Relaxed structures from a DFT study of Au on Ga's site at the As core of the Lomer edge dislocation in GaAs (F-43m)

They can include metastable forms and reference structures, such as a clean host or a free molecule. Learned potentials proposed many of the starting structures, and made any amorphous part.

The defect in the dipole's cell (As280AuGa279, charge -2), relaxed in r2SCAN:
560
Lattice="19.9079 -20.1493 -2.0116 19.9108 20.1493 1.9971 0 0 16.0337" pbc="T T T"
Ga 19.956 -17.999 -0.008
As 22.05 -16.562 -0.009
As 18.086 -16.498 -0.008
Ga 24.441 -12.279 -0.009
Ga 20.449 -12.244 -0.008
Ga 16.548 -12.144 -0.007
Ga 12.632 -11.984 -0.005
As 26.515 -10.882 -0.008
As 18.535 -10.754 -0.007
As 22.461 -10.808 -0.009
As 10.615 -10.677 -0.004
As 14.639 -10.681 -0.006
Ga 8.631 -6.678 -0.002
Ga 12.6 -6.677 -0.007
Ga 16.502 -6.564 -0.006
Ga 20.379 -6.472 -0.008
Ga 24.407 -6.454 -0.008
Ga 28.531 -6.358 -0.033
Ga 32.521 -6.36 -0.035
As 10.615 -5.366 -0.004
As 6.726 -5.226 -0.002
As 14.505 -5.226 -0.006
As 18.358 -5.038 -0.007
As 22.326 -5.026 -0.006
As 26.38 -4.972 0.002
As 34.67 -4.973 0
As 30.526 -4.851 0.027
Ga 9.399 -1.24 -0.005
Ga 11.833 -1.241 -0.003
Ga 5.555 -0.822 -0.002
Ga 15.675 -0.821 -0.005
Ga 1.544 -0.739 -0.001
Ga 19.688 -0.739 -0.006
Ga 23.724 -0.692 -0.004
Ga 37.327 -0.692 -0.01
Ga 27.776 -0.636 0.03
Ga 33.276 -0.635 0.025
As 19.563 -19.398 1.997
Ga 18.301 -15.088 1.997
Ga 22.264 -15.138 1.996
As 20.337 -13.666 1.997
As 24.351 -13.736 1.994
As 16.476 -13.52 1.998
Ga 18.537 -9.359 1.997
Ga 22.47 -9.358 1.995
Ga 26.525 -9.377 1.994
Ga 30.525 -9.382 1.993
Ga 10.615 -9.335 2
Ga 14.629 -9.335 1.998
As 8.605 -8.02 2.002
As 12.625 -8.019 1.998
As 16.581 -7.934 1.998
As 20.477 -7.899 1.996
As 24.476 -7.923 1.995
As 28.52 -7.858 1.994
Ga 10.615 -4.033 2
Ga 6.845 -3.864 2.002
Ga 14.387 -3.864 1.998
Ga 18.158 -3.623 1.997
Ga 22.126 -3.587 1.996
Ga 26.239 -3.477 1.994
Ga 34.813 -3.477 1.991
Au 30.53 -3.208 1.996
As 8.793 -2.515 1.999
As 12.438 -2.516 2.001
As 5.124 -2.214 2.002
As 16.107 -2.214 1.998
As 20.039 -2.145 1.997
As 24.041 -2.112 1.996
As 37.01 -2.112 1.99
As 28.205 -2.009 1.996
As 32.848 -2.008 1.992
Ga 8.187 1.911 2.001
Ga 13.045 1.911 2
Ga 4.059 2.101 2.003
Ga 17.174 2.101 1.999
Ga 21.185 2.15 1.997
Ga 25.11 2.215 1.996
Ga 35.942 2.216 1.99
Ga 28.796 2.664 1.993
Ga 32.256 2.664 1.993
As 10.616 3.107 2.001
As 6.245 3.468 2.001
As 14.987 3.467 2.001
As 19.09 3.587 1.999
As 23.055 3.65 1.997
As 26.772 3.926 1.995
As 34.28 3.926 1.992
As 30.526 4.269 1.993
Ga 8.605 7.724 2.001
Ga 12.629 7.724 2
Ga 16.7 7.869 2.001
Ga 20.693 7.905 1.998
Ga 24.593 8.005 1.996
Ga 28.51 8.165 1.994
As 10.617 9.245 2.003
As 14.626 9.267 2.002
As 18.68 9.34 2
As 22.607 9.395 1.996
As 26.502 9.468 1.996
Ga 24.64 13.585 1.995
Ga 16.736 13.694 2.001
Ga 20.763 13.677 1.998
As 18.816 15.123 2
As 22.783 15.111 1.997
Ga 19.954 -18.001 4.001
As 22.048 -16.563 4
As 18.085 -16.499 4.005
Ga 24.441 -12.279 3.997
Ga 20.449 -12.244 4.001
Ga 16.548 -12.144 4.002
Ga 12.631 -11.984 4.003
As 26.515 -10.882 3.996
As 18.534 -10.754 4.002
As 22.461 -10.808 3.999
As 10.615 -10.676 4.004
As 14.639 -10.681 4.002
Ga 8.631 -6.677 4.007
Ga 12.6 -6.677 4.002
Ga 16.502 -6.564 4.002
Ga 20.378 -6.472 4
Ga 24.407 -6.454 3.997
Ga 28.529 -6.36 4.021
Ga 32.521 -6.36 4.019
As 10.615 -5.366 4.004
As 6.726 -5.226 4.006
As 14.505 -5.226 4.002
As 18.358 -5.038 4
As 22.326 -5.026 3.998
As 26.38 -4.972 3.986
As 34.67 -4.972 3.984
As 30.524 -4.853 3.962
Ga 9.399 -1.24 4.004
Ga 11.833 -1.241 4.005
Ga 5.555 -0.822 4.006
Ga 15.675 -0.821 4.003
Ga 1.544 -0.739 4.007
Ga 19.688 -0.739 4.002
Ga 23.724 -0.692 3.996
Ga 37.327 -0.692 3.99
Ga 27.775 -0.635 3.961
Ga 33.276 -0.635 3.958
As 7.753 0.528 4.005
As 13.478 0.529 4.004
As 3.683 0.697 4.007
As 17.549 0.697 4.003
As 21.577 0.751 4.002
As 25.598 0.844 4.007
As 35.454 0.845 4.001
As 29.279 1.322 3.996
As 31.772 1.322 3.994
Ga 10.616 4.637 4.005
Ga 6.408 4.913 4.005
Ga 14.825 4.912 4.005
Ga 18.877 5.011 4.003
Ga 22.841 5.06 4.002
Ga 26.679 5.298 3.998
Ga 34.373 5.298 3.995
Ga 30.526 5.567 3.996
As 8.584 6.215 4.005
As 12.649 6.215 4.005
As 16.79 6.413 4.004
As 20.805 6.483 4.003
As 24.665 6.629 4
As 28.517 6.832 3.998
As 32.535 6.832 3.996
Ga 14.618 10.772 4.004
Ga 18.672 10.79 4.003
Ga 22.605 10.79 4
Ga 26.512 10.813 4
As 16.666 12.225 4.004
As 24.561 12.215 4
As 12.622 12.291 4.004
As 20.665 12.25 4.002
Ga 22.984 16.525 4.001
Ga 19.017 16.562 4.002
As 21.103 18.004 4
As 19.55 -19.403 6.004
Ga 18.299 -15.09 6.008
Ga 22.262 -15.14 6.004
As 20.335 -13.667 6.006
As 24.349 -13.737 6.001
As 16.476 -13.52 6.007
Ga 18.536 -9.359 6.006
Ga 22.467 -9.36 6.002
Ga 26.509 -9.4 6.009
Ga 10.615 -9.334 6.008
Ga 14.629 -9.335 6.006
As 8.605 -8.019 6.011
As 12.625 -8.018 6.006
As 16.58 -7.934 6.007
As 20.475 -7.899 6.004
As 24.473 -7.927 6
As 28.507 -7.895 6.006
Ga 10.615 -4.032 6.008
Ga 6.843 -3.864 6.01
Ga 14.389 -3.864 6.006
Ga 18.165 -3.624 6.004
Ga 22.141 -3.593 6.001
Ga 26.243 -3.522 5.989
Ga 34.808 -3.522 5.986
Ga 30.525 -3.441 5.968
As 8.791 -2.515 6.008
As 12.44 -2.517 6.009
As 5.119 -2.215 6.01
As 16.112 -2.214 6.006
As 20.051 -2.147 6.004
As 24.066 -2.116 5.999
As 36.985 -2.116 5.993
As 28.232 -2.026 5.981
As 32.818 -2.027 5.978
Ga 8.185 1.91 6.009
Ga 13.046 1.91 6.008
Ga 4.057 2.1 6.011
Ga 17.175 2.1 6.007
Ga 21.187 2.148 6.006
Ga 25.112 2.214 6.006
Ga 35.941 2.215 5.999
Ga 28.793 2.668 5.988
Ga 32.258 2.667 5.987
As 10.616 3.106 6.008
As 6.243 3.467 6.008
As 14.989 3.467 6.009
As 19.092 3.586 6.007
As 23.057 3.649 6.01
As 26.77 3.928 6.004
As 34.281 3.928 6.001
As 30.526 4.27 6.001
Ga 8.605 7.724 6.009
Ga 12.629 7.724 6.009
Ga 16.701 7.869 6.007
Ga 20.693 7.905 6.007
Ga 24.594 8.005 6.004
Ga 28.511 8.165 6.002
As 10.617 9.245 6.007
As 14.626 9.267 6.006
As 18.681 9.34 6.007
As 22.607 9.395 6.005
As 26.503 9.468 6.004
Ga 24.64 13.585 6.004
Ga 16.736 13.694 6.006
Ga 20.763 13.677 6.006
As 18.815 15.123 6.003
As 22.783 15.111 6.005
Ga 19.947 -18.005 8.008
As 22.042 -16.566 8.007
As 18.072 -16.51 8.009
Ga 24.434 -12.288 8.008
Ga 20.448 -12.244 8.008
Ga 16.546 -12.143 8.01
Ga 12.631 -11.982 8.012
As 26.509 -10.896 8.009
As 18.533 -10.754 8.01
As 22.46 -10.809 8.006
As 10.615 -10.675 8.013
As 14.638 -10.68 8.01
Ga 8.631 -6.677 8.015
Ga 12.6 -6.676 8.01
Ga 16.502 -6.564 8.011
Ga 20.377 -6.473 8.008
Ga 24.393 -6.467 8.005
Ga 28.48 -6.394 8.006
Ga 32.571 -6.394 8.004
As 10.615 -5.365 8.013
As 6.725 -5.226 8.015
As 14.505 -5.226 8.011
As 18.359 -5.038 8.009
As 22.326 -5.026 8.007
As 26.368 -4.978 8.002
As 34.682 -4.978 7.999
As 30.525 -4.871 8.016
Ga 9.398 -1.24 8.012
Ga 11.833 -1.24 8.013
Ga 5.55 -0.823 8.014
Ga 15.68 -0.822 8.011
Ga 1.534 -0.742 8.015
Ga 19.697 -0.742 8.009
Ga 23.739 -0.702 8.004
Ga 37.312 -0.702 7.998
Ga 27.829 -0.643 7.989
Ga 33.222 -0.643 7.986
As 7.75 0.527 8.013
As 13.481 0.527 8.011
As 3.676 0.695 8.014
As 17.555 0.695 8.01
As 21.589 0.746 8.008
As 25.626 0.821 8.005
As 35.426 0.822 7.998
As 29.281 1.337 8.002
As 31.77 1.337 8.001
Ga 10.616 4.634 8.013
Ga 6.406 4.911 8.013
Ga 14.827 4.91 8.013
Ga 18.88 5.009 8.011
Ga 22.843 5.058 8.013
Ga 26.681 5.299 8.006
Ga 34.371 5.299 8.003
Ga 30.526 5.568 8.005
As 8.583 6.211 8.012
As 12.65 6.211 8.012
As 16.792 6.411 8.011
As 20.807 6.482 8.012
As 24.665 6.629 8.009
As 28.518 6.833 8.007
As 32.535 6.834 8.005
Ga 10.617 10.744 8.02
Ga 14.633 10.749 8.019
Ga 18.676 10.788 8.011
Ga 22.606 10.79 8.009
Ga 26.513 10.814 8.008
As 16.669 12.221 8.009
As 20.666 12.25 8.01
As 24.562 12.215 8.008
As 12.635 12.254 8.016
Ga 22.977 16.525 8.009
Ga 19.001 16.556 8.006
As 21.091 18.002 8.007
As 19.55 -19.403 10.014
Ga 18.298 -15.091 10.009
Ga 22.259 -15.143 10.011
As 20.334 -13.668 10.01
As 24.345 -13.744 10.01
As 16.475 -13.521 10.014
Ga 18.535 -9.36 10.014
Ga 22.464 -9.363 10.012
Ga 26.505 -9.402 10.011
Ga 10.615 -9.334 10.017
Ga 14.629 -9.335 10.015
As 8.605 -8.019 10.02
As 12.625 -8.018 10.015
As 16.58 -7.934 10.015
As 20.475 -7.899 10.013
As 24.471 -7.929 10.011
As 28.51 -7.89 10.011
Ga 10.615 -4.032 10.017
Ga 6.842 -3.864 10.019
Ga 14.389 -3.864 10.015
Ga 18.167 -3.624 10.014
Ga 22.143 -3.595 10.013
Ga 26.237 -3.529 10.011
Ga 34.814 -3.53 10.009
Ga 30.526 -3.389 10.011
As 8.791 -2.515 10.016
As 12.44 -2.516 10.018
As 5.118 -2.215 10.019
As 16.113 -2.215 10.015
As 20.054 -2.148 10.014
As 24.069 -2.118 10.013
As 36.982 -2.118 10.007
As 28.231 -2.026 10.011
As 32.821 -2.026 10.009
Ga 8.183 1.908 10.017
Ga 13.048 1.908 10.016
Ga 4.052 2.098 10.019
Ga 17.18 2.098 10.015
Ga 21.194 2.144 10.013
Ga 25.131 2.198 10.013
Ga 35.921 2.199 10.007
Ga 28.793 2.669 10.01
Ga 32.259 2.668 10.009
As 10.616 3.103 10.016
As 6.24 3.465 10.016
As 14.992 3.464 10.016
As 19.098 3.583 10.014
As 23.068 3.639 10.014
As 26.772 3.928 10.011
As 34.28 3.928 10.008
As 30.526 4.269 10.01
Ga 8.602 7.714 10.019
Ga 12.632 7.713 10.019
Ga 16.707 7.861 10.018
Ga 20.694 7.905 10.014
Ga 24.595 8.006 10.013
Ga 28.511 8.167 10.011
As 10.617 9.231 10.019
As 14.632 9.253 10.019
As 18.682 9.339 10.015
As 22.608 9.395 10.013
As 26.503 9.469 10.013
Ga 24.64 13.585 10.012
Ga 16.749 13.681 10.014
Ga 20.764 13.675 10.014
As 18.815 15.123 10.013
As 22.782 15.111 10.013
Ga 19.953 -18.002 12.018
As 22.047 -16.564 12.016
As 18.084 -16.499 12.013
Ga 24.434 -12.288 12.013
Ga 20.447 -12.245 12.016
Ga 16.547 -12.144 12.018
Ga 12.631 -11.984 12.02
As 26.509 -10.896 12.012
As 18.533 -10.754 12.018
As 22.459 -10.81 12.016
As 10.615 -10.677 12.021
As 14.638 -10.681 12.018
Ga 8.631 -6.677 12.024
Ga 12.6 -6.676 12.019
Ga 16.502 -6.564 12.019
Ga 20.377 -6.473 12.017
Ga 24.393 -6.467 12.018
Ga 28.48 -6.394 12.016
Ga 32.571 -6.394 12.014
As 10.615 -5.365 12.021
As 6.725 -5.226 12.023
As 14.505 -5.226 12.019
As 18.359 -5.038 12.018
As 22.326 -5.026 12.019
As 26.368 -4.977 12.021
As 34.682 -4.978 12.018
As 30.525 -4.871 12.004
Ga 9.398 -1.24 12.02
Ga 11.833 -1.24 12.022
Ga 5.55 -0.822 12.023
Ga 15.68 -0.822 12.02
Ga 1.534 -0.742 12.025
Ga 19.697 -0.742 12.019
Ga 23.739 -0.702 12.021
Ga 37.312 -0.701 12.016
Ga 27.829 -0.644 12.034
Ga 33.222 -0.643 12.032
As 7.749 0.527 12.022
As 13.481 0.527 12.021
As 3.675 0.695 12.024
As 17.555 0.695 12.019
As 21.589 0.746 12.019
As 25.626 0.821 12.022
As 35.426 0.822 12.015
As 29.281 1.337 12.019
As 31.77 1.337 12.018
Ga 10.616 4.629 12.021
Ga 6.404 4.907 12.021
Ga 14.829 4.906 12.021
Ga 18.882 5.006 12.018
Ga 22.844 5.057 12.015
Ga 26.681 5.299 12.017
Ga 34.371 5.299 12.014
Ga 30.526 5.567 12.015
As 8.581 6.205 12.021
As 12.651 6.205 12.021
As 16.795 6.405 12.02
As 20.808 6.481 12.017
As 24.666 6.628 12.016
As 28.518 6.833 12.014
As 32.534 6.833 12.012
Ga 10.617 10.739 12.022
Ga 14.637 10.747 12.021
Ga 18.678 10.785 12.02
Ga 22.606 10.79 12.017
Ga 26.513 10.814 12.017
As 16.671 12.22 12.02
As 20.666 12.25 12.018
As 24.562 12.215 12.017
As 12.632 12.259 12.021
Ga 22.975 16.525 12.018
Ga 19 16.554 12.019
As 21.088 18.001 12.017
As 19.563 -19.399 14.022
Ga 18.3 -15.089 14.021
Ga 22.263 -15.139 14.021
As 20.336 -13.666 14.021
As 24.35 -13.737 14.02
As 16.476 -13.52 14.023
Ga 18.536 -9.36 14.022
Ga 22.466 -9.361 14.02
Ga 26.509 -9.4 14.013
Ga 10.615 -9.335 14.025
Ga 14.629 -9.335 14.023
As 8.605 -8.02 14.028
As 12.625 -8.019 14.023
As 16.58 -7.935 14.023
As 20.475 -7.899 14.022
As 24.473 -7.928 14.023
As 28.507 -7.895 14.016
Ga 10.615 -4.032 14.026
Ga 6.843 -3.864 14.027
Ga 14.389 -3.864 14.023
Ga 18.165 -3.624 14.023
Ga 22.141 -3.593 14.025
Ga 26.243 -3.521 14.034
Ga 34.809 -3.522 14.031
As 8.791 -2.515 14.024
As 12.44 -2.516 14.026
As 5.119 -2.215 14.028
As 16.112 -2.214 14.024
As 20.051 -2.147 14.024
As 24.065 -2.116 14.026
As 36.985 -2.116 14.021
As 28.232 -2.026 14.042
As 32.818 -2.027 14.039
Ga 8.185 1.909 14.026
Ga 13.047 1.909 14.025
Ga 4.056 2.099 14.027
Ga 17.176 2.099 14.023
Ga 21.188 2.148 14.022
Ga 25.112 2.213 14.021
Ga 35.941 2.215 14.014
Ga 28.794 2.668 14.033
Ga 32.259 2.668 14.031
As 10.616 3.104 14.026
As 6.242 3.466 14.026
As 14.989 3.465 14.026
As 19.093 3.585 14.024
As 23.057 3.649 14.018
As 26.771 3.928 14.019
As 34.281 3.928 14.016
As 30.526 4.27 14.019
Ga 8.602 7.713 14.024
Ga 12.632 7.713 14.024
Ga 16.707 7.861 14.022
Ga 20.695 7.903 14.022
Ga 24.594 8.004 14.021
Ga 28.511 8.165 14.02
As 10.617 9.231 14.024
As 14.632 9.253 14.022
As 18.682 9.338 14.024
As 22.608 9.395 14.021
As 26.503 9.468 14.02
Ga 24.64 13.585 14.021
Ga 16.75 13.681 14.027
Ga 20.764 13.675 14.023
As 18.815 15.123 14.025
As 22.782 15.111 14.022
Ga 30.525 -3.442 14.052
As 7.752 0.528 16.031
As 13.478 0.528 16.029
As 3.683 0.697 16.032
As 17.549 0.697 16.028
As 21.577 0.751 16.026
As 25.598 0.843 16.02
As 35.455 0.846 16.013
As 29.28 1.321 16.025
As 31.773 1.322 16.024
Ga 10.616 4.634 16.03
Ga 6.407 4.911 16.03
Ga 14.826 4.911 16.03
Ga 18.878 5.01 16.028
Ga 22.841 5.06 16.026
Ga 26.68 5.297 16.025
Ga 34.373 5.298 16.022
Ga 30.526 5.567 16.024
As 8.583 6.212 16.031
As 12.65 6.211 16.031
As 16.791 6.412 16.03
As 20.805 6.482 16.027
As 24.665 6.628 16.025
As 28.517 6.832 16.023
As 32.535 6.832 16.021
Ga 10.617 10.744 16.024
Ga 14.633 10.749 16.023
Ga 18.676 10.787 16.029
Ga 22.606 10.79 16.025
Ga 26.513 10.813 16.025
As 16.669 12.221 16.032
As 20.666 12.249 16.027
As 24.562 12.215 16.025
As 12.635 12.254 16.026
Ga 22.977 16.525 16.027
Ga 19.001 16.556 16.031
As 21.091 18.002 16.027
